{"formula": "SrBaNa2B2O6", "sg": "#8", "case": "ε_biax = +2% in the (100) plane", "xc": "HSE06+BSE", "ground-state direct-exciton binding energy [eV]": 0.783, "refractive index at 589 nm including excitonic effects": 1.802}
{"formula": "TiZrAs2Se2", "sg": "#12", "xc": "PBEsol+DMFT", "largest persistent d-electron local moment in the paramagnet [μ_B]": 0.073, "maximum short-time (τ = 0) d-shell moment [μ_B]": 1.563, "mass enhancement m*/m": 1.050}